Calculated properties

[PBEsol on HSE06 geometries] wurtzite AlN (space group P63mc), Zn on Al's site next to interstitial H, charge -1, spin 1/2, about Cs symmetry, nucleus: Al with 4 N at 1.88 to 1.91 Å and 1 H at 1.96 Å, 1.96 Å from the atom with the most spin, mean of 2 alike (remark: this charge is never the stable one): quadrupole coupling constant C_Q(²⁷Al) = -1.76 MHz, spin-up minus spin-down electron count in the atom's Voronoi cell = 0.008 electrons
[DD-PBE0 on HSE06 geometries] alpha-Al₂O₃, Hf_Al-C_Al pair, charge +1, spin 1/2, about C3 symmetry, nucleus: Al with 6 O at 1.84 to 1.96 Å, 2.95 Å from the atom with the most spin, mean of 3 alike (remark: this charge is never the stable one): quadrupole coupling constant C_Q(²⁷Al) = 5.45 MHz, spin-up minus spin-down electron count in the atom's Voronoi cell = 0.003 electrons